Simulation summary

| Formula | Symmetry | Case | Method | Remark | Result |
|---|---|---|---|---|---|
| Sb2SSeI2 | Pm | sheet, 3 layers | HSE06+D3(BJ) | doubtful | electron affinity (EA) 4.4 eV |
| In8Co | P31m | neutral vacancy on the indium sublattice (V_In) (next to 1 Co and 8 In), 27-atom host supercell | PBEsol | - | average DOS within approximately ±0.4 eV of the Fermi level 0.561 states/eV per atom |